compound, symmetry, system, functional, remark, result
amorphous SiO2 surface model (OH coverage = 4.1 nm⁻²), -, "band of the Si-O stretch of OH bonded to Si (mixed with the motion of the slab's own bonds; one mode per cell) at the reacting site after the step O-H* + SiPh(OMe)3 → O-SiPh(OMe)2* + MeOH, 1.5 nm² cell", rev-vdW-DF2, "one small patch, and a learned potential made the glass; the product may have lower forms", average bond length for the stretching mode 1.619 Å
near-interface N dangling bond with three Ga back bonds for SiO2 on polar-oriented Al0.25Ga0.75N, -, "1.1 Å into the Al0.25Ga0.75N from interface 2, the N face, (000-1), of Al0.25Ga0.75N against SiO2", HISS, one site in one model; the same calculation in HSE06 failed its lab check on Si and SiC, 0/-1 trap level above the Al0.25Ga0.75N valence band edge 2.40 eV
"InGaZnO4 (amorphous, low density, 5.24 g/cm³)", -, O atom (of those within 4 Å) whose 1s level changes most at interstitial H (charge -1), LAK ΔSCF on r2SCAN geometries, "not checked against measurements; a learned potential made the glass; without the cell's charged background, about 0.2 eV higher per unit of positive charge; some sites aren't minima in HSE06; some sites include a lasting rearrangement of the glass; most sites probably have a lower form", "average O 1s chemical shift from the mean oxygen binding energy in the defect-free film (32 sites) -0.34 eV; O 1s chemical shift with respect to the average O 1s binding energy in the defect-free film, lowest of 32 sites -1.51 eV; O 1s core-level binding energy shift relative to the O average in the defect-free film (maximum over 32 sites) 0.50 eV; ΔBE(O 1s) vs. the defect-free film's O mean, avg. of the 4 sites bonded to 2 Ga + 1 Zn -0.06 eV; ΔBE(O 1s) vs. the defect-free film's O mean, avg. of the 4 sites bonded to 1 Ga + 2 Zn -0.34 eV; ΔBE(O 1s) vs. the defect-free film's O mean, avg. of the 3 sites bonded to 1 In + 2 Ga 0.00 eV"
Si, -, "substitutional Tl dopant, charge -1, no free-carrier scattering, 1e20 defects/cm³", r2SCAN + T-matrix and Boltzmann transport, this method missed its lab check on dopants that give free carriers, phonon thermal conductivity at 200 K 74.8 W/mK; phonon thermal conductivity at 400 K 48.5 W/mK; phonon thermal conductivity at 600 K 36.3 W/mK
wurtzite AlN with Mg on 25% of the cation sites and Ge on 25% of the cation sites, -, "stress-free, one quasi-random Al24Mg12Ge12N48 cell", r²SCAN, the same calculation in r2SCAN+rVV10 missed its lab check, piezoelectric coupling coefficient k_t^2 5.1 %
gaseous MoI3, -, 10 Pa in 100 Pa of N2, unimolecular rate theory on ωB97M(2)//PBE0-D3(BJ), the same calculation in ωB97M-V missed its lab check on main-group rates, "log k upper limit (base 10, k in s⁻¹) for total one-step unimolecular decomposition at 100 °C -22.1; log k upper limit (base 10, k in s⁻¹) for total one-step unimolecular decomposition at 200 °C -14.9; log k upper limit (base 10, k in s⁻¹) for total one-step unimolecular decomposition at 300 °C -10.3; log k upper limit (base 10, k in s⁻¹) for total one-step unimolecular decomposition at 400 °C -7.2; conservative (lower-bound) decomposition temperature, total one-step unimolecular rate of 0.01 s⁻¹ 685 °C"
TiF2, Fm-3m, -, optB88-vdW//rev-vdW-DF2, not checked against measurements; open d shells are described poorly without a U, "Δ_fH at T = 298 K, harmonic, referenced to Ti(s) + F2(g) at p(F2) = 1 bar -2.970 eV per atom"
the gas-phase dissociation Zn(OEt)2 → Zn(OEt) + OEt, -, -, r2SCAN-D4//ωB97X-D3(BJ), not checked against measurements; a structure keeps a stray imaginary mode, BDE(0 K) 3.34 eV
a stack of amorphous HfO2 on amorphous SiO2, -, interface 2, HISS, one small model of the interface; the same calculation in HSE06 missed its lab check, "VB offset (positive when the VBM of a-HfO2 lies above that of a-SiO2) 0.58 eV; CBO, CBM of a-SiO2 minus CBM of a-HfO2 1.61 eV"
the aqueous cleavage of the Si-N bond of SiH(OH)2-NHSiH3 (a cluster model of silicon nitride) by F⁻, -, "3 further explicit waters, etchant at 1 mol/L, associative path", ωB97M-V/C-PCM//B3LYP-D4, this method missed its lab check; ωB97M-V's Si-N barriers are far below those from measured etch rates, Gibbs free energy of activation ΔG‡ at 25 °C for the greatest climb from the reactants or any previously reached minimum 58.5 kJ mol⁻¹; base-10 logarithm of the per-bond Eyring rate in s⁻¹ at 25 °C and an etchant concentration of 1 mol L⁻¹ 2.5
clean molybdenum (110) surface, -, "reaction SiH2(NEt2)2 → SiH(NEt2)2* + H* (SiH2(NEt2)2 = bis(diethylamino)silane) at a full inhibitor layer of (dimethylamino)trimethylsilane (bound by SiMe3(NMe2) → SiC5H14N* + ½ H2; 2.0 per nm²), 1.54 nm² cell, gas at 10 Pa", transition-state theory on optB88-vdW//r2SCAN+rVV10, "not checked against measurements; from a constrained structure, not a true saddle; the inhibitors move aside, over an unknown barrier; the top may be a constrained point on the way into the layer; with estimated vibrations", "Arrhenius activation energy E_a with the adsorbed state as initial state, T = 250 °C 0.72 eV; log10(k/s⁻¹) from the adsorbed state at 250 °C 5.1; log10 of the rate constant of the reverse reaction in s⁻¹ at 250 °C -0.6; log10 of the reaction probability per impingement at T = 250 °C -7.3"
amorphous TiO2 film surface with an areal OH density of 4.1/nm², -, "(dimethylamino)trimethylsilane adsorbed, 1.46 nm² cell", r2SCAN+rVV10, not checked against measurements; one patch of a glass that a learned potential made, energy change on adsorption of the intact molecule (negative if bound) -1.22 eV
S diffusion in θ-CuAl2 toward the Al-terminated (001) surface, -, "1.4 S atoms/nm², from its most stable site 2.15 to 5 Å deep to that on the surface", rev-vdW-DF2, not checked against measurements, overall activation barrier E_a (not ZPE-corrected) 0.55 eV
CoAl(110)/w-GaN(0001)/CoAl(110) heterostructure under short-circuit boundary conditions, -, "8 cation planes thick, CsCl-type CoAl strained to fit the film, abrupt single-domain model", spin-polarized r2SCAN+rVV10 on geometries relaxed without spin, the same calculation in r2SCAN+rVV10 missed its lab check; sensitive to spin; includes any change in the interface's bonding, n-type Schottky barrier for P away from the electrode relative to P toward it -1.02 eV
"gallium zinc oxide (amorphous, 1 Ga per 5 Zn)", -, "Zn atom (bonded to 4 O; 2.58 Å from the defect) at interstitial H (charge -1; as H on metal; nearest metals Zn at 1.7 Å, Zn at 1.8 Å, Zn at 2.6 Å, Zn at 3.3 Å and Zn at 3.3 Å)", LAK on r2SCAN geometries, such values missed their lab check; a learned potential made the glass; usually not the lowest form at this charge, ⁶⁷Zn quadrupole coupling C_Q (eQV_zz/h) -17.5 MHz
"bare Cu(111) vs. methylated a-SiO2 as a SiOCH model (2.8 nm⁻² Si-CH3, 1.4 nm⁻² OH)", -, "initial uptake of bis(ethylcyclopentadienyl)ruthenium after the inhibitor pyrrole (100 Pa; a layer with a one-molecule gap in each cell wherever it stays), precursor at 10 Pa", transition-state theory on rev-vdW-DF2//r2SCAN+rVV10 (no better than guessing on published processes), "this method missed its lab check on sticking probabilities; first steps on ideal surfaces, not a film's selectivity; one patch of a glass that a learned potential made; the limits are for a further step that takes 1 s or no time; the slab may have a lower form; this approach missed its lab check on selectivity; uptake on Cu(111) is rough; uptake on SiOCH may be too high", "log10 uptake-rate ratio, Cu(111) over SiOCH, at 150 °C (lower bound) 12.1; log10 uptake-rate ratio, Cu(111) over SiOCH, at 250 °C (lower bound) 11.2; log10 uptake-rate ratio, Cu(111) over SiOCH, at 350 °C (lower bound) 8.9; upper limit of log10(R_Cu(111)/R_SiOCH) for uptake at 150 °C 17.2; upper limit of log10(R_Cu(111)/R_SiOCH) for uptake at 250 °C 13.0; upper limit of log10(R_Cu(111)/R_SiOCH) for uptake at 350 °C 10.4"
cubic NiAl, "Pm-3m, cubic", "B at a vacancy trap on the Al sublattice, B next to 8 Ni and 6 Al", r²SCAN, -, shortest boron-nickel distance 2.28 Å; shortest boron-aluminum distance 2.91 Å; off-center displacement of B from the vacancy at the nearest ideal Al site 0.00 Å
gaseous [LiI]2, -, name: lithium iodide dimer, ωB97M-V//ωB97X-D3(BJ), -, proportion of I 5p character in the vertically ionised molecular orbital 100 %; rms radius of the hole orbital for vertical ionization 2.5 Å
a-Ga2O3, -, "O atom (bonded to 3 Ga; 2.48 Å from the defect) at interstitial H (charge -1; as a hydroxyl; nearest metals Ga at 2.4 Å, Ga at 2.5 Å, Ga at 2.5 Å, Ga at 2.6 Å and Ga at 2.9 Å)", r²SCAN, "not checked against measurements; a learned potential made the glass; metals trap two of the electrons, and in HSE06 such forms are almost never as stable as charge +1; without the cell's charged background, about 0.2 eV higher per unit of positive charge; with the core hole its sign may differ", initial-state O 1s binding energy relative to the average for oxygen in the defect-free film -0.42 eV; change in the atom's initial-state O 1s binding energy on introducing the defect -0.14 eV
"fluorinated wurtzite ZnO(0001), with 5.6 bridging F per nm²", -, surface Zn atom (bonded to 3 O and F; 1.3 Å below the surface's top heavy atom; one of 6 alike), r2SCAN on r2SCAN+rVV10 geometries, the slab has an unscreened polarization field, "net Bader charge of the zinc atom in the ground state 1.30 e; Zn Bader charge (core-hole state, incl. hole charge) 1.89 e"
hexagonal Si3N4, "P6_3/m, hexagonal", "β-Si3N4-type structure, in uniaxial strain normal to (11-20), lateral lattice held", GGA-PBEsol, not checked against measurements, "theoretical strength in uniaxial strain, taken at the first true-stress peak 55.1 GPa; engineering strain corresponding to the ideal tensile strength 21 %"
Nb, Im-3m, Y on Nb's site at the top of the slip by 1/2[1-11] on (110), PBEsol on r2SCAN geometries, not checked against measurements, "ΔE_seg (site adjacent to the fault plane, nearest position, negative = segregation favored) -0.514 eV"
the reaction Ni(CH3CH(CH3)NC(CH3)NC(CH3)CH3)* → Ni* + CH3CH(CH3)NC(CH3)NC(CH3)CH3* on Ni-terminated δ-Ni2Si(100) (axes b < a < c), -, -, optB88-vdW//rev-vdW-DF2, the same calculation in rev-vdW-DF2 missed its lab check, transition-state energy relative to the adsorbed reactant 0.23 eV
the reaction SiOCH(CH3)2* → CH3CH(CH3)O* + Si* on Si-terminated C54-TiSi2(111), -, -, optB88-vdW//rev-vdW-DF2, the same calculation in rev-vdW-DF2 missed its lab check, transition-state energy relative to the adsorbed reactant 0.85 eV
interstitial H in amorphous In-Ga-Zn oxide (In:Ga:Zn = 1:2:1), -, 171-atom sample no. 5, DD-PBE0, "a learned potential made the glass; the activation energy is too high, to judge by measurements; the highest saddle's energy is only estimated", "long-range migration enthalpy E_m from the ground-state site, q = +1 1.18 eV"
2H-MoTe2, -, substitutional Bi on the Te site, r2SCAN+rVV10 with HSE06 band edges + a hydrogenic model with r2SCAN's band mass, "spin-orbit coupling matters here, and is left out; this method missed its lab check", trap level E_t − E_v (0/-1) 0.08 eV; trap depth E_c − E_t (0/-1) 1.11 eV
gas-phase ion-pair formation e⁻ + RhCp(SMe2) → RhCp⁻ + Me2S⁺ + e⁻, -, -, PBE0-D3(BJ)//ωB97X-D3(BJ), not checked against measurements; a ground state's spin is unsure, thermochemical threshold at 0 K 9.18 eV
cubic C, "Fd-3m, cubic", "B-vacancy pair (B_C–Vac_C), in its lowest form at each charge", DD-r2SCAN, -, "trap level E_t − E_v (+1/0) 0.79 eV; pressure coefficient of the energy separation from the VBM up to the (+1/0) level 1 meV/GPa; pressure coefficient of the (+1/0) transition level relative to the conduction band, as depth below the CBM 4 meV/GPa"
"GaN (10-10) surface, otherwise clean", -, "reaction CH3* + H* → CH4(g) (recombinative desorption) at two bonded surface atoms (Ga-CH3 and N-H), 1.32 nm² cell", transition-state theory on RPBE//r2SCAN+rVV10, r2SCAN+rVV10 missed its lab check on barriers, log10 of the rate constant in s⁻¹ at 700 °C 1.2; log10 of the rate constant in s⁻¹ at 900 °C 3.2; log10 of the rate constant in s⁻¹ at 1100 °C 4.6
"the aqueous conversion of [Co(C2H7NO)(H2O)4]³⁺ (octahedral, singlet, ligand bound by 1 alcohol OH and 1 amine N, protonated at coordinated alcohol O) to [Co(C2H7NO)(H2O)5]³⁺ (octahedral, singlet, ligand bound by 1 amine N, protonated at alcohol O)", -, "balanced by liquid water; ligand, in any protonation state: ethanolamine", LC-ωPBE-D3(BJ)/SMD//B3LYP-D4 with no outer waters, not checked against measurements, standard free energy change ΔG° at 25 °C 25.7 kJ mol⁻¹
clean AlN(10-10), -, "C atom (in C2H7Si; bonded to 3 H and Si; one of 2 alike) of reacted SiHMe3 (split into C2H7Si (on Al and N) and CH3 (on Al)), coverage 1.08 per nm²", r2SCAN ΔSCF on r2SCAN+rVV10 geometries, not checked against measurements; other products may be lower, core-level C 1s binding-energy shift (relative to C bonded to 3 H and Si in gaseous SiHMe3) -0.76 eV; initial-state part of the C 1s shift (relative to C bonded to 3 H and Si in gaseous SiHMe3) 0.55 eV; final-state (screening) part of the C 1s shift (relative to C bonded to 3 H and Si in gaseous SiHMe3) -1.31 eV
clean Si-Co-Si trilayer-terminated CoSi2(111), -, "Cl atom (in C2H6ClSi; bonded to Si) of reacted SiMe2Cl2 (split into C2H6ClSi (on Co) and Cl (on Co and Si)), coverage 0.91 per nm²", PBEsol ΔSCF on r2SCAN+rVV10 geometries, not checked against measurements; other products may be lower, "core-level Cl 2p3/2 binding-energy shift (relative to Cl bonded to Si in gaseous SiMe2Cl2, after adding the adsorbate-free surface's work function) -2.28 eV"